Calculated properties

B4 Ca1 V1 (P6/mmm), point defect Vac_Ca×, 24-atom simulation cell, with respect to the elemental phases | vdW-DF-C09 (remark: doubtful: it includes the strain energy of another functional's geometry) | formation energy 1.9 eV
In2 Se1 Te1 (P-3m1), 2D sheet, 1 layer thick | r²SCAN+D3(BJ) (remark: doubtful) | electron affinity 4.0 eV
As1 Mg1 P1 Si1 (I212121), point defect Sb_As, 1 out of 10 | SevenNet-0 (machine-learned potential) | substitution energy 0.7 eV
Cd1 Ge1 N2 (I-42d), point defect Ag_Cd, doped with 25% silver | PBEsol | calculated widest gap near the Fermi level 0.418 eV | calculated gap between filled and empty levels 0.000 eV
KAt (Fm-3m), (001) surface, 14.4 Å film | HSE06 | electron affinity 2.1 eV
La2 Rh3 Si4 Zn1 (P-4m2), point defect Au_Rh (5-fold site), 1 out of 12 | r2SCAN | lattice constant a 4.243 Å | lattice constant c 9.986 Å | mean distance from the doped site to its 5 nearest neighbours 2.583 Å | change in volume per atom 0.774 %
Ca1 Hf1 O3 (Imma), point defect V_Hf×, 30 atoms per supercell | Hartree-Fock | net spin moment of the cell 4 μB | largest spin moment on one atom 0.784 μB
Ba2ZrTaO6 (Fm-3m) | LAK | density of states within about 0.4 eV of the Fermi level 0.203 states/eV per atom
Ag3 Cu7 (P4mm), (110) surface plane, 7.7 Å thick film | HSE06 (remark: doubtful) | density of states within about 0.2 eV of the Fermi level 0.269 states/eV per atom
Co1 Nb1 Ru3 Ti3 (Amm2), point defect Al_Co, 1 out of 4 | MACE-MPA-0 (machine-learned potential) | substitution energy 0.2 eV
Ba2 Nb5 O9 (P4/mmm) | vdW-DF-cx | density of states within about 0.4 eV of the Fermi level 0.214 states/eV per atom
Mg2 Nb2 O7 (C2/m), (010) surface plane, 8.7 Å thick film | vdW-DF-C09 | calculated smallest direct gap 3.735 eV
Ga1 Ge1 Ir2 La1 (P4/nmm) | PET-OMat-S (machine-learned potential) | volume 19 Å³/atom
chalcopyrite CuAlSe2 | HSE06 | lattice constant a 5.637 Å | lattice constant c 11.05 Å; vs experimental value: a = 5.617, c = 10.92 Å (chalcopyrite, 298 K)
C1 Hf2 N2 Nb2 (Imm2), (010) surface plane, 11.2 Å thick film | HSE06 | calculated band gap 0.0 eV
Mo2 S8 V1 Zr1 (Imm2) | PBEsol+DMFT | largest lasting moment of a d shell in the paramagnet 0.769 μB | largest instantaneous moment of a d shell 1.872 μB